Calculations on neutral interstitial niobium (Nb_i) in bcc Nb (vs. pure elements, 32 atoms/cell) with PET-MAD-S 1.6 (machine-learned potential) yield a formation enthalpy of 4.5 eV.
With optB88-vdW, we obtain for the (100) surface of VIr3 (space group I4/mmm) (5.7 Å film) an E_vac − EF of 4.7 eV.